Computed values

fluorinated monoclinic HfO2(-111), with 18.3 F per nm², then modified (O replaced by 2 F: 2.3 per nm²), recoil ejection of HfF4 from the surface, outward normal recoil on the HfF₄ moiety as a whole, bridging ligands shared with neighbours included, surface coordination 3 Hf-F/2 F-Hf, Hf 1.52 Å down from the highest atom, 1.31 nm² surface cell, 0 K, 10.42 eV, one trajectory by r2SCAN molecular dynamics (remark: may be off, as the trajectory didn't conserve energy well) => normal translational energy of HfF₄ at t = 20.04 fs 8.73 eV, normal translational energy of HfF₄ at t = 41.04 fs 6.26 eV, normal translational energy of HfF₄ at t = 65.04 fs 4.24 eV, normal translational energy of HfF₄ at t = 98.04 fs 2.47 eV, normal translational energy of HfF₄ at t = 142.74 fs 0.73 eV, normal translational energy of HfF₄ at t = 211.75 fs 0.49 eV